{"formula": "SiC₄H₈Br₄", "sg": "P2₁/m", "xc": "r2SCAN", "density [g/cm³]": 1.94, "energy above competing phases [meV/atom]": 75, "cohesive energy [eV/atom]": 3.83}